Relaxed structures from a DFT study of Cd on Ga's site at the Ga core of the 90° Shockley partial in GaSb (F-43m)

They can include metastable forms and reference structures, such as a clean host or a free molecule. Learned potentials proposed many of the starting structures, and made any amorphous part.

The defect in the dipole's cell (CdGa287Sb288, charge -1), relaxed in r2SCAN:
576
Lattice="21.2393 -21.3152 0.0118 23.7565 21.3152 -0.032 0 0 17.3492" pbc="T T T"
Sb 22.116 -18.207 0.012
Ga 24.592 -17.311 0.01
Sb 24.491 -14.654 0.007
Sb 16.975 -14.637 0.01
Ga 19.487 -13.751 0.013
Ga 26.961 -13.724 0.002
Sb 11.882 -11.093 0.021
Sb 19.448 -11.089 0.01
Sb 26.925 -11.081 -0.001
Ga 21.958 -10.207 0.007
Sb 29.429 -7.567 -0.005
Sb 21.987 -7.547 0.008
Ga 24.495 -6.656 0.003
Ga 31.918 -6.698 0.016
Ga 9.302 -6.619 0.017
Ga 16.987 -6.644 0.002
Sb 9.213 -3.957 0.018
Sb 24.611 -3.995 0.004
Sb 31.965 -4.047 0.015
Ga 4.151 -3.1 0.016
Ga 19.654 -3.105 0.001
Ga 27.121 -3.097 -0.005
Sb 20.006 -0.459 0.004
Ga 1.232 0.45 0.033
Sb 22.85 3.105 -0.002
Sb 38.349 3.065 0.006
Ga 25.372 4.011 -0.002
Ga 40.846 4.019 -0.01
Sb 33.096 6.608 0.024
Sb 18.053 6.672 0.011
Sb 25.493 6.668 -0.001
Ga 28.014 7.55 0.003
Ga 35.627 7.528 -0.005
Ga 20.532 7.557 -0.004
Sb 20.57 10.207 0.003
Sb 28.058 10.213 -0.001
Ga 15.605 11.044 0.027
Ga 23.054 11.107 -0.009
Ga 30.576 11.1 0.012
Sb 23.022 13.764 -0.011
Sb 30.553 13.768 -0.005
Ga 18.052 14.576 -0.016
Ga 25.513 14.658 -0.013
Sb 25.411 17.316 -0.02
Ga 20.403 18.185 -0.017
Sb 3.774 -0.445 0.096
Ga 8.607 0.434 0.069
Ga 33.071 3.915 0.07
Sb 15.583 13.683 0.065
Ga 34.466 -3.261 0.187
Ga 14.941 0.691 0.336
Sb 34.984 -0.681 0.694
Ga 12.645 0.655 1.339
Sb 37.623 -0.653 1.919
Sb 13.23 -3.856 2.002
Sb 11.733 3.069 2.026
Sb 30.631 -11.106 2.143
Ga 13.176 -6.542 2.094
Ga 15.861 -3.034 2.139
Sb 31.102 -0.493 2.122
Ga 26.276 0.462 2.094
Ga 42.514 0.473 2.139
Ga 7.033 4.048 2.117
Ga 9.428 7.579 2.094
Sb 21.657 17.296 2.149
Ga 24.125 18.2 2.147
Sb 18.386 -18.191 2.179
Ga 20.877 -17.294 2.182
Sb 20.755 -14.642 2.177
Sb 28.196 -14.626 2.151
Ga 15.658 -13.793 2.18
Ga 23.25 -13.758 2.173
Sb 15.653 -11.105 2.171
Sb 23.206 -11.102 2.17
Ga 33.129 -10.286 2.158
Ga 10.622 -10.157 2.193
Ga 18.179 -10.208 2.181
Ga 25.696 -10.206 2.171
Sb 33.112 -7.659 2.164
Sb 25.718 -7.554 2.17
Sb 10.636 -7.461 2.18
Sb 18.215 -7.536 2.188
Ga 20.743 -6.657 2.179
Ga 28.212 -6.675 2.161
Sb 5.46 -3.964 2.195
Sb 20.865 -3.994 2.184
Sb 28.304 -4.017 2.163
Ga 38.004 -3.268 2.167
Ga 30.796 -3.151 2.187
Ga 23.391 -3.092 2.168
Ga 7.969 -3.014 2.231
Sb 16.401 -0.421 2.249
Sb 23.725 -0.442 2.152
Ga 18.893 0.45 2.202
Ga 5.09 0.46 2.247
Sb 4.593 3.102 2.167
Sb 19.129 3.104 2.172
Sb 26.635 3.108 2.152
Ga 36.933 3.863 2.167
Ga 21.625 3.996 2.168
Ga 29.203 3.971 2.16
Cd 14.236 4.15 2.158
Sb 29.292 6.646 2.162
Sb 36.884 6.572 2.156
Sb 21.752 6.653 2.166
Sb 14.348 6.857 2.168
Ga 31.837 7.509 2.205
Ga 16.837 7.586 2.174
Ga 24.248 7.56 2.166
Sb 16.872 10.214 2.188
Sb 24.299 10.221 2.165
Sb 31.867 10.204 2.178
Ga 19.338 11.106 2.171
Ga 26.802 11.118 2.165
Sb 19.297 13.749 2.169
Sb 26.786 13.781 2.16
Ga 21.769 14.645 2.16
Ga 29.294 14.687 2.167
Sb 23.777 20.857 2.158
Ga 35.588 -6.817 2.275
Sb 34.287 3.013 2.291
Sb 35.561 -4.185 2.375
Sb 7.682 -0.35 2.409
Ga 33.549 0.447 2.61
Sb 12.696 -0.383 3.882
Ga 12.091 -2.967 4.231
Sb 41.228 -0.463 4.244
Ga 29.87 0.452 4.243
Ga 38.653 0.453 4.202
Ga 10.643 4.086 4.216
Sb 10.669 6.723 4.244
Sb 22.126 -18.203 4.349
Ga 24.603 -17.306 4.349
Sb 16.971 -14.651 4.342
Sb 24.485 -14.657 4.342
Ga 19.485 -13.763 4.343
Ga 26.966 -13.772 4.334
Sb 19.451 -11.103 4.341
Sb 26.912 -11.125 4.334
Ga 29.395 -10.258 4.318
Ga 14.395 -10.155 4.329
Ga 21.96 -10.217 4.339
Sb 21.992 -7.558 4.339
Sb 29.383 -7.624 4.329
Sb 14.413 -7.463 4.302
Ga 31.881 -6.846 4.333
Ga 24.494 -6.658 4.336
Sb 31.881 -4.229 4.33
Sb 24.61 -4.001 4.331
Ga 19.62 -3.083 4.349
Ga 27.113 -3.107 4.327
Sb 3.761 -0.455 4.349
Sb 27.383 -0.452 4.303
Ga 1.253 0.46 4.327
Sb 15.469 3.046 4.349
Sb 22.864 3.106 4.332
Sb 38.318 3.097 4.32
Sb 8.172 3.232 4.344
Ga 25.388 4.007 4.323
Ga 40.841 4.005 4.307
Sb 18.021 6.621 4.333
Sb 25.51 6.672 4.327
Ga 20.504 7.522 4.333
Ga 35.628 7.512 4.335
Ga 13.131 7.634 4.329
Ga 28.032 7.565 4.326
Sb 20.556 10.179 4.332
Sb 28.085 10.238 4.327
Ga 23.039 11.09 4.335
Ga 30.608 11.149 4.337
Sb 23.01 13.748 4.329
Sb 30.621 13.837 4.328
Ga 18.052 14.599 4.348
Ga 25.499 14.643 4.326
Sb 25.388 17.299 4.318
Ga 20.411 18.201 4.314
Sb 11.882 -11.104 4.354
Ga 16.961 -6.605 4.353
Ga 9.39 -6.492 4.357
Sb 39.218 -4.069 4.362
Sb 17.047 -3.935 4.362
Sb 9.42 -3.784 4.359
Ga 4.117 -3.114 4.35
Sb 19.985 -0.437 4.422
Ga 15.184 0.411 4.438
Ga 22.534 0.456 4.36
Sb 30.433 3.068 4.356
Ga 17.92 3.956 4.363
Sb 33.09 6.597 4.406
Sb 13.105 10.251 4.358
Ga 15.616 11.031 4.363
Sb 15.603 13.66 4.408
Ga 34.291 -3.288 4.54
Ga 33.054 3.901 4.466
Ga 8.799 0.672 4.683
Sb 33.802 -0.694 5.064
Ga 11.085 0.656 5.684
Sb 31.152 -0.665 6.262
Sb 37.664 -0.502 6.434
Ga 42.493 0.456 6.419
Sb 11.824 3.144 6.362
Ga 9.437 7.563 6.429
Sb 18.358 -18.205 6.513
Ga 20.857 -17.31 6.516
Sb 20.742 -14.654 6.516
Sb 28.19 -14.613 6.522
Ga 23.24 -13.771 6.514
Ga 15.706 -13.741 6.51
Sb 15.676 -11.072 6.493
Sb 23.193 -11.114 6.511
Sb 30.632 -11.11 6.487
Ga 10.623 -10.164 6.523
Ga 18.2 -10.199 6.507
Ga 25.684 -10.223 6.5
Ga 33.109 -10.23 6.532
Sb 25.7 -7.573 6.505
Sb 33.103 -7.608 6.538
Sb 10.635 -7.47 6.523
Sb 18.233 -7.538 6.502
Ga 20.757 -6.658 6.506
Ga 28.193 -6.712 6.5
Ga 13.173 -6.555 6.496
Sb 28.254 -4.068 6.502
Sb 5.432 -4 6.509
Sb 20.881 -4.001 6.5
Sb 13.223 -3.868 6.486
Ga 30.742 -3.266 6.478
Ga 37.962 -3.167 6.51
Ga 23.406 -3.099 6.502
Ga 7.928 -3.045 6.505
Sb 23.752 -0.451 6.515
Ga 26.258 0.48 6.494
Sb 4.575 3.111 6.517
Sb 19.152 3.086 6.522
Sb 26.617 3.123 6.502
Ga 14.327 3.978 6.479
Ga 21.651 3.984 6.511
Ga 29.165 4.01 6.495
Ga 37.038 3.991 6.526
Ga 7.015 4.067 6.532
Sb 14.324 6.639 6.469
Sb 21.753 6.647 6.5
Sb 29.277 6.674 6.505
Sb 36.951 6.66 6.502
Ga 16.808 7.512 6.502
Ga 24.253 7.546 6.497
Ga 31.814 7.549 6.541
Sb 16.838 10.158 6.529
Sb 24.298 10.207 6.499
Sb 31.858 10.229 6.515
Ga 19.318 11.052 6.5
Ga 26.802 11.099 6.497
Sb 19.296 13.7 6.499
Sb 26.775 13.76 6.492
Ga 21.759 14.641 6.495
Ga 29.28 14.657 6.49
Sb 21.656 17.3 6.487
Ga 24.128 18.206 6.486
Sb 23.801 20.869 6.461
Ga 35.595 -6.802 6.58
Sb 35.567 -4.17 6.649
Ga 15.823 -3.03 6.572
Sb 7.342 -0.43 6.605
Ga 18.683 0.446 6.592
Ga 4.86 0.451 6.556
Sb 34.519 3.065 6.635
Sb 16.091 -0.384 6.769
Ga 35.237 0.492 6.945
Sb 11.077 -0.407 8.197
Ga 30.135 0.456 8.542
Ga 10.689 4.079 8.55
Sb 14.449 -7.52 8.641
Ga 11.717 -2.999 8.553
Sb 27.552 -0.456 8.595
Sb 41.384 -0.468 8.624
Ga 38.902 0.437 8.554
Sb 30.474 3.098 8.633
Sb 10.649 6.708 8.604
Ga 13.137 7.546 8.635
Sb 22.109 -18.21 8.69
Ga 24.583 -17.312 8.691
Sb 24.489 -14.654 8.683
Sb 16.974 -14.638 8.684
Ga 19.486 -13.753 8.686
Ga 26.957 -13.72 8.676
Sb 11.882 -11.094 8.695
Sb 19.448 -11.092 8.682
Sb 26.92 -11.078 8.675
Ga 14.408 -10.195 8.669
Ga 21.957 -10.209 8.679
Ga 29.414 -10.214 8.653
Sb 29.427 -7.566 8.67
Sb 21.987 -7.549 8.681
Ga 16.992 -6.661 8.681
Ga 24.494 -6.657 8.676
Ga 31.914 -6.69 8.697
Ga 9.305 -6.615 8.692
Sb 39.206 -4.103 8.654
Sb 9.217 -3.952 8.692
Sb 17.117 -4.007 8.679
Sb 24.612 -3.996 8.675
Sb 31.962 -4.041 8.693
Ga 4.149 -3.102 8.692
Ga 19.663 -3.113 8.679
Ga 27.122 -3.097 8.668
Sb 20.02 -0.466 8.683
Ga 1.229 0.448 8.708
Ga 8.604 0.43 8.748
Ga 22.53 0.455 8.663
Sb 8.265 3.108 8.656
Sb 22.87 3.102 8.68
Sb 38.347 3.064 8.679
Sb 15.519 3.23 8.694
Ga 33.073 3.915 8.742
Ga 17.998 4.048 8.678
Ga 25.388 4.012 8.676
Ga 40.843 4.018 8.663
Sb 33.096 6.608 8.697
Sb 18.06 6.682 8.676
Sb 25.498 6.669 8.673
Ga 35.627 7.527 8.669
Ga 20.543 7.559 8.67
Ga 28.018 7.552 8.677
Sb 13.121 10.177 8.655
Sb 20.569 10.207 8.675
Sb 28.061 10.215 8.673
Ga 15.605 11.039 8.697
Ga 23.054 11.106 8.667
Ga 30.579 11.102 8.687
Sb 15.581 13.678 8.741
Sb 23.021 13.762 8.664
Sb 30.556 13.771 8.67
Ga 18.051 14.57 8.659
Ga 25.512 14.657 8.662
Sb 25.409 17.314 8.655
Ga 20.401 18.181 8.657
Sb 3.771 -0.447 8.771
Ga 34.465 -3.26 8.863
Ga 14.959 0.667 9.024
Sb 34.984 -0.68 9.369
Ga 12.666 0.661 10.014
Sb 37.622 -0.655 10.593
Sb 13.234 -3.86 10.677
Sb 11.875 3.151 10.696
Sb 28.191 -14.624 10.826
Ga 23.246 -13.757 10.847
Sb 15.654 -11.11 10.846
Sb 23.202 -11.102 10.845
Sb 30.627 -11.104 10.818
Ga 33.127 -10.292 10.832
Ga 25.691 -10.204 10.846
Sb 33.111 -7.663 10.838
Sb 25.715 -7.552 10.845
Ga 28.209 -6.674 10.836
Ga 13.179 -6.547 10.769
Sb 28.302 -4.016 10.837
Ga 38.003 -3.271 10.842
Ga 15.868 -3.052 10.818
Ga 23.398 -3.097 10.843
Sb 31.101 -0.487 10.797
Sb 23.735 -0.447 10.828
Ga 26.283 0.461 10.769
Ga 42.51 0.471 10.813
Sb 4.592 3.1 10.842
Sb 19.153 3.1 10.849
Sb 26.65 3.107 10.827
Ga 36.932 3.862 10.842
Ga 21.648 3.998 10.844
Ga 29.214 3.972 10.835
Ga 7.031 4.051 10.793
Ga 14.287 4.144 10.807
Sb 29.295 6.647 10.837
Sb 36.884 6.57 10.831
Sb 21.759 6.654 10.841
Sb 14.345 6.755 10.842
Ga 9.422 7.582 10.77
Ga 16.842 7.551 10.849
Ga 24.256 7.561 10.841
Sb 24.3 10.221 10.84
Ga 19.324 11.081 10.845
Ga 26.804 11.118 10.839
Sb 19.287 13.729 10.843
Sb 26.786 13.78 10.835
Ga 21.76 14.633 10.834
Ga 29.295 14.685 10.841
Sb 21.651 17.286 10.824
Ga 24.119 18.193 10.821
Sb 23.771 20.851 10.832
Sb 18.378 -18.194 10.853
Ga 20.866 -17.295 10.856
Sb 20.752 -14.643 10.851
Ga 15.658 -13.797 10.854
Ga 10.624 -10.158 10.868
Ga 18.182 -10.219 10.856
Sb 18.221 -7.551 10.864
Sb 10.638 -7.461 10.854
Ga 35.586 -6.819 10.95
Ga 20.746 -6.664 10.854
Sb 5.458 -3.966 10.869
Sb 20.873 -4.002 10.86
Ga 30.792 -3.143 10.861
Ga 7.966 -3.018 10.904
Sb 16.419 -0.439 10.928
Ga 18.909 0.444 10.88
Ga 5.085 0.457 10.922
Ga 31.839 7.51 10.88
Sb 16.849 10.186 10.863
Sb 31.869 10.205 10.853
Sb 35.56 -4.187 11.049
Sb 34.286 3.014 10.966
Sb 7.676 -0.355 11.086
Ga 33.548 0.448 11.285
Sb 12.674 -0.381 12.544
Ga 12.087 -2.974 12.901
Sb 41.226 -0.465 12.919
Ga 29.871 0.455 12.92
Ga 38.653 0.452 12.876
Sb 15.436 3.093 12.93
Ga 10.674 4.099 12.901
Sb 10.657 6.73 12.926
Sb 22.116 -18.206 13.019
Ga 24.59 -17.307 13.017
Sb 16.97 -14.652 13.018
Sb 24.482 -14.657 13.016
Ga 19.484 -13.765 13.019
Ga 26.962 -13.769 13.009
Sb 11.883 -11.105 13.029
Sb 19.451 -11.106 13.019
Sb 26.907 -11.123 13.008
Ga 29.391 -10.257 12.994
Ga 14.396 -10.159 13.003
Ga 21.959 -10.219 13.016
Sb 21.993 -7.56 13.016
Sb 29.381 -7.623 13.003
Sb 14.415 -7.468 12.976
Ga 31.877 -6.839 13
Ga 24.494 -6.659 13.013
Ga 16.965 -6.618 13.025
Ga 9.39 -6.494 13.032
Sb 31.878 -4.223 13
Sb 39.216 -4.073 13.036
Sb 17.056 -3.95 13.033
Sb 24.611 -4.003 13.009
Sb 9.417 -3.786 13.033
Ga 4.114 -3.116 13.024
Ga 19.627 -3.089 13.022
Ga 27.114 -3.107 13.004
Sb 3.755 -0.458 13.022
Sb 27.385 -0.452 12.981
Ga 1.247 0.458 13
Ga 22.542 0.452 13.034
Sb 22.885 3.102 13.001
Sb 30.436 3.07 13.035
Sb 38.315 3.096 12.995
Sb 8.201 3.227 12.996
Ga 17.923 3.976 13.011
Ga 25.404 4.007 12.994
Ga 40.838 4.004 12.983
Sb 18.029 6.632 13.018
Sb 25.514 6.672 13.002
Ga 20.517 7.526 13.009
Ga 35.628 7.511 13.01
Ga 13.132 7.594 13.018
Ga 28.035 7.566 13.001
Sb 13.114 10.22 13.015
Sb 20.555 10.18 13.009
Sb 28.087 10.239 13.002
Ga 15.616 11.025 13.042
Ga 23.039 11.09 13.008
Ga 30.61 11.149 13.011
Sb 23.008 13.747 13.004
Sb 30.622 13.837 13.002
Ga 18.051 14.593 13.022
Ga 25.498 14.641 13
Sb 25.385 17.297 12.992
Ga 20.409 18.198 12.988
Sb 19.994 -0.443 13.1
Ga 15.161 0.422 13.074
Ga 33.056 3.902 13.143
Sb 33.091 6.597 13.081
Sb 15.601 13.654 13.081
Ga 34.291 -3.287 13.214
Ga 8.794 0.661 13.36
Sb 33.803 -0.692 13.739
Ga 11.077 0.652 14.363
Sb 31.152 -0.665 14.937
Sb 11.82 3.137 15.05
Sb 37.665 -0.502 15.109
Ga 42.493 0.456 15.093
Ga 14.321 3.981 15.116
Ga 9.437 7.563 15.123
Sb 23.801 20.869 15.137
Sb 18.358 -18.205 15.187
Ga 20.856 -17.31 15.191
Sb 20.742 -14.654 15.192
Sb 28.19 -14.614 15.192
Ga 23.239 -13.771 15.189
Ga 15.706 -13.741 15.185
Sb 15.677 -11.071 15.169
Sb 23.193 -11.114 15.188
Sb 30.633 -11.11 15.159
Ga 10.623 -10.164 15.197
Ga 18.2 -10.198 15.184
Ga 25.684 -10.223 15.177
Ga 33.11 -10.231 15.185
Sb 25.7 -7.573 15.182
Sb 33.103 -7.608 15.196
Sb 10.635 -7.47 15.197
Sb 18.233 -7.538 15.18
Ga 20.757 -6.658 15.182
Ga 28.193 -6.712 15.175
Ga 13.173 -6.555 15.166
Sb 28.255 -4.068 15.179
Sb 5.431 -4.001 15.182
Sb 20.881 -4.001 15.178
Sb 13.226 -3.869 15.153
Ga 30.742 -3.266 15.153
Ga 37.962 -3.167 15.184
Ga 23.406 -3.099 15.178
Ga 7.926 -3.047 15.18
Ga 15.822 -3.011 15.217
Sb 23.752 -0.451 15.194
Ga 4.856 0.451 15.227
Ga 26.258 0.48 15.17
Sb 4.572 3.111 15.173
Sb 19.152 3.087 15.169
Sb 26.617 3.124 15.18
Ga 21.651 3.984 15.159
Ga 29.166 4.01 15.173
Ga 37.039 3.992 15.202
Ga 7.013 4.065 15.179
Sb 14.322 6.64 15.165
Sb 21.754 6.647 15.177
Sb 29.277 6.674 15.181
Sb 36.951 6.66 15.177
Ga 16.807 7.512 15.19
Ga 24.253 7.546 15.171
Ga 31.814 7.549 15.216
Sb 16.837 10.158 15.209
Sb 24.298 10.207 15.173
Sb 31.858 10.229 15.19
Ga 19.318 11.052 15.179
Ga 26.802 11.098 15.171
Sb 19.296 13.7 15.175
Sb 26.774 13.76 15.166
Ga 21.759 14.641 15.17
Ga 29.279 14.656 15.165
Sb 21.656 17.3 15.162
Ga 24.128 18.206 15.161
Ga 35.595 -6.802 15.253
Sb 35.567 -4.17 15.321
Sb 7.336 -0.433 15.283
Ga 18.671 0.45 15.256
Sb 34.519 3.065 15.312
Sb 16.072 -0.362 15.42
Ga 35.238 0.493 15.62
Sb 11.073 -0.429 16.861
Ga 11.713 -3.012 17.218
Ga 38.903 0.438 17.228
Ga 30.134 0.454 17.219
Ga 10.658 4.064 17.237
Ga 14.408 -10.191 17.343
Ga 29.418 -10.214 17.329
Sb 14.447 -7.515 17.315
Sb 39.208 -4.098 17.328
Sb 17.105 -3.986 17.343
Sb 27.55 -0.455 17.271
Sb 41.386 -0.465 17.3
Ga 22.518 0.458 17.334
Sb 8.235 3.109 17.305
Sb 30.471 3.096 17.312
Sb 15.539 3.213 17.281
Ga 17.991 4.03 17.323
Sb 10.661 6.699 17.284
Ga 13.136 7.584 17.326
Sb 13.113 10.207 17.313
